First-principles data

When RbNaFe2I8 (space group P-3) is calculated with r²SCAN+U+rVV10, the density-of-states mass of conduction electrons is 13 m0, the 300 K effective density of conduction-band states NC is 1.1e+21 per cm³, the energy distance to the next-lowest conduction band with the same spin orientation is 0.00 eV, the effective mass of a hole (m*h) is 4.1 m0, the density of states effective mass of holes is 5.2 m0 and the effective DOS Nv (T = 300 K) is 3e+20 per cm³.
We ran r²SCAN+rVV10 on Cs3Ce2AcS6 (space group C2/m) and found that its density-of-states mass of conduction electrons is 1.4 m0, its 300 K effective density of conduction-band states NC is 4.2e+19 per cm³, its energy distance to the next-lowest conduction band with the same spin orientation is 0.15 eV, its density of states effective mass of holes is 30 m0, its effective DOS Nv (T = 300 K) is 4e+21 per cm³ and its energy separation to the next valence band of the same spin is 2.02 eV.
We ran r²SCAN+rVV10 on tetragonal ThGaNaCl6 (space group P42nm) and found that its density-of-states mass of conduction electrons is 27 m0, its 300 K effective density of conduction-band states NC is 3.5e+21 per cm³, its ΔE to next CB is 0.00 eV, its effective mass of a hole (m*h) is 2.9 m0, its density of states effective mass of holes is 9.0 m0 and its effective DOS Nv (T = 300 K) is 6.7e+20 per cm³.
When triclinic Mo3MnK4O12 (space group P-1) is calculated with r²SCAN+U, the density-of-states mass of conduction electrons is 9.9 m0, the 300 K effective density of conduction-band states NC is 7.8e+20 per cm³, the energy distance to the next-lowest conduction band with the same spin orientation is 0.03 eV, the density of states effective mass of holes is 20 m0, the effective DOS Nv (T = 300 K) is 2.3e+21 per cm³ and the energy separation to the next valence band of the same spin is 0.71 eV.
We ran DFT-r2SCAN on CrVS3 (space group P21/m) and found that its density-of-states mass of conduction electrons is 1.3 m0, its 300 K effective density of conduction-band states NC is 3.7e+19 per cm³, its energy distance to the next-lowest conduction band with the same spin orientation is 0.03 eV, its effective mass of a hole (m*h) is 3.9 m0, its density of states effective mass of holes is 5.1 m0 and its effective DOS Nv (T = 300 K) is 2.9e+20 per cm³.
When triclinic CdCON2H4Cl2 (space group P-1) is calculated with r²SCAN+rVV10, the density-of-states mass of conduction electrons is 0.60 m0, the 300 K effective density of conduction-band states NC is 1.2e+19 per cm³, the ΔE to next CB is 0.77 eV, the effective mass of a hole (m*h) is 14 m0, the density of states effective mass of holes is 15 m0 and the effective DOS Nv (T = 300 K) is 1.4e+21 per cm³.
When orthorhombic ScZnAg2F7 (space group Imm2) is calculated with DFT-r2SCAN, the density-of-states mass of conduction electrons is 0.59 m0, the 300 K effective density of conduction-band states NC is 1.1e+19 per cm³, the ΔE to next CB is 2.35 eV, the effective mass of a hole (m*h) is 19 m0, the density of states effective mass of holes is 15 m0 and the effective DOS Nv (T = 300 K) is 1.4e+21 per cm³.
We ran r²SCAN+rVV10 on monoclinic C10H8Br2Fe (space group P21) and found that its density-of-states mass of conduction electrons is 8.5 m0, its 300 K effective density of conduction-band states NC is 6.2e+20 per cm³, its ΔE to next CB is 0.00 eV, its effective mass of a hole (m*h) is 44 m0, its density of states effective mass of holes is 18 m0 and its effective DOS Nv (T = 300 K) is 1.9e+21 per cm³.